First-principles data

Ga2TeSe (space group Cm) by MACE-MPA-0+D3(BJ) (machine-learned potential) -> heat of formation -0.43 eV per atom
FeNi$_{3}$B$_{4}$ (space group Pm, No. 6) by GGA-PBEsol -> theoretical density 7.341 g/cm3, mean nearest-neighbor separation 1.942 Å, unit-cell edge length a 3.899 Å, b-axis length 2.962 Å, c 5.390 Å, lattice parameter β (conventional cell) 90.37 deg
ordered AlP$_{0.25}$As$_{0.75}$ (space group Pm, No. 6) by r²SCAN -> longitudinal sound speed in the polycrystalline material 6.424 km s⁻¹, v$_{t}$ (polycrystal) 3.660 km s⁻¹, Debye temperature Θ$_{D}$ from the average sound velocity 430.4 K
ordered Mo$_{0.5}$W$_{0.5}$Se$_{2}$ (space group C2/m, No. 12) by PBE+D3(BJ) -> heat of formation -0.62 eV per atom
LiMoC$_{2}$(11$\bar{2}$0) slab (space group R$\bar{3}$m, No. 166), 4.6 Å film by GGA-PBEsol -> surface energy γ 1.79 J/m²
YSc$_{3}$AlN$_{5}$ (space group Imm2, No. 44), C on the N site (C$_{N}$) (site 2 of 5), 20% C by GGA-PBEsol -> unit-cell edge length a 3.181 Å, b-axis length 4.500 Å, c 16.12 Å, average distance from the dopant site to its 6 nearest neighbors 2.313 Å, relative variation of the volume per atom 1.508 %
rhombohedral silver antimony ditelluride, neutral Li interstitial (Li$_{i}$), 28-atom cell, from the pure elements by r²SCAN -> ΔE$_{f}$ -0.71 eV
ordered W$_{0.5}$Mo$_{0.5}$O$_{2}$ (space group Cm, No. 8), atomically thin sheet, 1 layer by PET-MAD-S 1.6+D3(BJ) (machine-learned potential) -> energy of cleavage 0.40 J/m²
LaB6 (space group Pm-3m), Nd substituting for La, 1 in 4 by LAK -> N(E) within ~0.4 eV of E$_{F}$ 0.124 states/eV per atom
GaAlO$_{3}$ (space group R3c, No. 161), F on the O site (F$_{O}$), 16.7% F by LDA -> unit-cell edge length a 4.984 Å, c 13.19 Å, average distance from the dopant site to its 4 nearest neighbors 2.146 Å, relative variation of the volume per atom 6.348 %
Ti$_{3}$CN$_{2}$ (space group P$\bar{3}$m1, No. 164), neutral vacant C site (Va$_{C}$), 24-atom cell by GGA-PBE -> N(E) within ~0.4 eV of E$_{F}$ 0.394 states/eV per atom
MgCdAl2In2S8 (space group Imm2) by LAK (remark: doubtful: it includes the strain energy of another functional's geometry) -> heat of formation -1.13 eV per atom